DFT results

Within HSE06, As3 P1 Sc4 [Cmmm, #65] is found to have a N(E) within ~0.2 eV of E_F of 0.080 states/eV per atom.